Computed values

Pd2Al3 in P-3m1, D513 structure, in shear on (0001) along [-12-10], other stresses relaxed by DFT-r2SCAN (remark: not checked against measurements; the indices depend on the axes' setting, which may be turned 180° about c from the usual one) → engineering shear strain γ$_{m}$ corresponding to the stress maximum 17.5 %
Pt$_{2}$Si in I4/mmm, No. 139, under (010)[100] shear, all other stress components relaxed by DFT-PBEsol (remark: not checked against measurements; the crystal gives way abruptly) → engineering shear strain γ$_{m}$ corresponding to the stress maximum 3.9 %
GeTe in R3m, No. 160, polar rhombohedral, (11$\bar{2}$0) plane sheared in the [$\bar{1}$101] direction, all other stresses relaxed to zero by DFT-r2SCAN (remark: not checked against measurements; the structure may change to another form before the highest stress) → engineering shear strain γ$_{m}$ corresponding to the stress maximum 11.3 %
O$_{2}$Ti in I4$_{1}$/amd, No. 141, anatase structure, shear on the (001) plane along [010], all other stress components relaxed by DFT-PBEsol (remark: not checked against measurements; in r2SCAN an instability sets in before the peak) → engineering shear strain γ$_{m}$ corresponding to the stress maximum 25.5 %
AlSb in F$\bar{4}$3m, No. 216, under (111)[$\bar{1}$$\bar{1}$2] shear, all other stress components relaxed by RPBE (remark: not checked against measurements) → engineering shear strain γ$_{m}$ corresponding to the stress maximum 28 %
Cu in Fm$\bar{3}$m, No. 225, under (111)[1$\bar{1}$0] shear, all other stress components relaxed by DFT-PBEsol (remark: not checked against measurements) → engineering shear strain γ$_{m}$ corresponding to the stress maximum 12.2 %
NiSi$_{2}$ in Fm$\bar{3}$m, No. 225, C1 fluorite lattice, fully relaxed shear along [11$\bar{2}$] on the (111) plane by DFT-PBEsol (remark: not checked against measurements) → engineering shear strain γ$_{m}$ corresponding to the stress maximum 25.6 %
TeZn in F$\bar{4}$3m, No. 216, under (111)[$\bar{1}$$\bar{1}$2] shear, all other stress components relaxed by DFT-r2SCAN (remark: not checked against measurements) → engineering shear strain γ$_{m}$ corresponding to the stress maximum 31.5 %